First-principles data

| Formula | Space group | observed | Theory | Result |
|---|---|---|---|---|
| La2Si3 | Imm2 | - | r2SCAN+rVV10 | theoretical density 4.81 g/cm^3; energy relative to competing phases 71 meV/atom; cohesive energy 5.29 eV/atom; density of states at the Fermi level 0.31 per eV per atom |
| ScFe6Ge6 | P6/mmm | - | r2SCAN meta-GGA | theoretical density 7.53 g/cm^3; energy relative to competing phases -13 meV/atom; cohesive energy 4.46 eV/atom; density of states at the Fermi level 0.41 per eV per atom |
| Bi2Sb2S3 | R-3m | - | vdW-DF-cx | theoretical density 6.72 g/cm^3; energy relative to competing phases 30 meV/atom; density of states at the Fermi level 0.03 per eV per atom |
| Sc2NiSi | Amm2 | - | r2SCAN meta-GGA | theoretical density 4.21 g/cm^3; energy relative to competing phases 54 meV/atom; cohesive energy 5.02 eV/atom; density of states at the Fermi level 0.52 per eV per atom |
| Sr5Cr5O14 | Cm | - | r2SCAN meta-GGA | theoretical density 5.10 g/cm^3; energy relative to competing phases 6 meV/atom; cohesive energy 5.48 eV/atom; density of states at the Fermi level 0.36 per eV per atom |
| SrZr4Te8 | C2/m | - | DFT (PBEsol) | theoretical density 5.66 g/cm^3; energy relative to competing phases 44 meV/atom; density of states at the Fermi level 0.46 per eV per atom |
| ordered Mg0.5Hg0.5SiP2 | I-4 | - | r2SCAN meta-GGA | theoretical density 4.02 g/cm^3; energy relative to competing phases -6 meV/atom; cohesive energy 3.47 eV/atom |
| Hf6C5N | C2/m | - | r2SCAN meta-GGA | theoretical density 12.83 g/cm^3; energy relative to competing phases -2 meV/atom; cohesive energy 8.02 eV/atom; density of states at the Fermi level 0.13 per eV per atom |
| LaAu2Al3 | C2/m | - | r2SCAN meta-GGA | theoretical density 8.48 g/cm^3; energy relative to competing phases 33 meV/atom; cohesive energy 4.32 eV/atom; density of states at the Fermi level 0.32 per eV per atom |
| Sr2La2Cr3MoO12 | C2/m | - | r2SCAN meta-GGA | theoretical density 6.28 g/cm^3; energy relative to competing phases 15 meV/atom; cohesive energy 6.05 eV/atom |
| FeAl6Ge2 | P-62m | - | r2SCAN meta-GGA | theoretical density 4.24 g/cm^3; energy relative to competing phases 81 meV/atom; cohesive energy 3.80 eV/atom; density of states at the Fermi level 0.18 per eV per atom |
| CaSc2Te4 | P2/m | - | r2SCAN+rVV10 | theoretical density 4.88 g/cm^3; energy relative to competing phases 19 meV/atom; cohesive energy 4.51 eV/atom |
| ScB12 | Fm-3m | density 2.836 g/cm³ (cubic, X-ray density) | r2SCAN meta-GGA | theoretical density 2.87 g/cm^3; energy relative to competing phases -21 meV/atom; cohesive energy 6.23 eV/atom; density of states at the Fermi level 0.08 per eV per atom |
| Cd3In2S6 | R3 | - | r2SCAN+rVV10 | theoretical density 4.46 g/cm^3; energy relative to competing phases 60 meV/atom; cohesive energy 3.27 eV/atom |
| LaFeO3 perovskite | Pnma | density 6.631 g/cm³ (perovskite, from unit-cell volume) | r2SCAN meta-GGA | theoretical density 6.64 g/cm^3; energy relative to competing phases -70 meV/atom; cohesive energy 6.21 eV/atom |
| ZrCu4Si2 | P42/mnm | - | r2SCAN meta-GGA | theoretical density 7.11 g/cm^3; energy relative to competing phases -24 meV/atom; cohesive energy 4.76 eV/atom; density of states at the Fermi level 0.33 per eV per atom |
| AlS | R3m | - | r2SCAN meta-GGA | theoretical density 2.16 g/cm^3; energy relative to competing phases 18 meV/atom; cohesive energy 4.29 eV/atom |
| Heusler Ni2HfAl | - | - | r2SCAN meta-GGA | theoretical density 9.72 g/cm^3; energy relative to competing phases 17 meV/atom; cohesive energy 5.45 eV/atom; density of states at the Fermi level 0.67 per eV per atom |
| Fe5GaGe2 | I4/mmm | - | r2SCAN meta-GGA | theoretical density 7.98 g/cm^3; energy relative to competing phases 104 meV/atom; cohesive energy 4.23 eV/atom; density of states at the Fermi level 0.54 per eV per atom |
| Mn5O8 | C2/m | density 4.85 g/cm³ (monoclinic, 293 K) | r2SCAN+U | theoretical density 4.89 g/cm^3; energy relative to competing phases 0 meV/atom |